Calculated properties

| formula | system | method | result |
|---|---|---|---|
| gaseous TaO2F⁺ | doublet, cation of: fluorodioxotantalum | ωB97X-D3(BJ) | zero point energy (ZPE) 0.189 eV |
| gaseous InCl2(NHtBu)⁻ | doublet, anion of: (tert-butylamido)dichloroindium | ωB97X-D3(BJ) | zero point energy (ZPE) 3.791 eV |
| gaseous Hf(MeCp)(NMe2)3⁺ | doublet, cation of: tris(dimethylamido)(methylcyclopentadienyl)hafnium | ωB97X-D3(BJ) | zero point energy (ZPE) 9.773 eV |
| gaseous NbI⁺ | quartet, cation of: niobium monoiodide | ωB97X-D3(BJ) | zero point energy (ZPE) 0.018 eV; harmonic wave number ν̃_harm 292 cm^-1 |